crystal  system  theory  final-state length of the newly formed Si–F bond [Å]  final-state length of the newly formed Si–H bond [Å]
H-terminated Si(110) (one H per surface Si atom)  etch step (*Si)(*SiH)2SiBr + HF(g) → (*Si)(*SiH)SiBrF + *SiH2 (HF breaking the Si-Si chain bond), cell area 1.25 nm²  r2SCAN+rVV10  1.63  1.52